DFT results

- hexagonal GaN, hydrogen interstitial next to a manganese-for-gallium substitution, charge +1, spin 2, about Cs symmetry, nucleus: N with 4 Ga at 1.98 to 2.02 Å and 1 Mn at 2.43 Å, 2.43 Å from the atom with the most spin: DD-PBE0 on HSE06 geometries isotropic hyperfine parameter A$_{iso}$ of ¹⁴N 6.72 MHz, ¹⁴N dipolar HFCC A$_{dip}$ (A∥ = A$_{iso}$ + 2A_dip) 0.91 MHz, ¹⁴N quadrupole coupling constant e²qQ/h 0.39 MHz, atomic spin population (Voronoi partitioning) 0.071 electrons
- wurtzite AlN (space group P63mc), Zn on Al's site, charge 0, spin 1/2, about C3v symmetry, nucleus: N with 3 Al at 1.85 to 1.89 Å and 1 Zn at 1.97 Å, 3.3 Å from the atom with the most spin, mean of 3 alike: DD-PBE0 on HSE06 geometries isotropic hyperfine parameter A$_{iso}$ of ¹⁴N 1.84 MHz, ¹⁴N dipolar HFCC A$_{dip}$ (A∥ = A$_{iso}$ + 2A_dip) 2.88 MHz, ¹⁴N quadrupole coupling constant e²qQ/h 0.93 MHz, atomic spin population (Voronoi partitioning) 0.053 electrons
- hexagonal BN, nitrogen-on-boron antisite next to an aluminum-for-boron substitution, at the measured lattice, charge -1, spin 1/2, about C1 symmetry, nucleus: N with 2 B at 1.41 Å and 1 Al at 1.80 Å, 3.4 Å from the atom with the most spin: PBEsol on HSE06 geometries (remark: this charge is never the stable one; a lower, rearranged state exists) isotropic hyperfine parameter A$_{iso}$ of ¹⁴N 11.0 MHz, ¹⁴N dipolar HFCC A$_{dip}$ (A∥ = A$_{iso}$ + 2A_dip) 2.27 MHz, ¹⁴N quadrupole coupling constant e²qQ/h -2.54 MHz, atomic spin population (Voronoi partitioning) 0.045 electrons